According to r2SCAN+rVV10, a surface Hf atom (bonded to 6 O, and to F of the adsorbate; 1.2 Å below the adsorbate-free surface's top heavy atom) beside reacted hexafluoroacetylacetone (enol) (split into C5HF6O2 (on Hf) and H (on O)) on bare monoclinic HfO2(-111) (coverage 0.76 per nm²) (remark: other products may be lower) has a shortest bond length Hf-O of 2.01 Å, a longest bond length Hf-O of 2.27 Å and a bond length Hf-F (to the adsorbate) of 2.48 Å.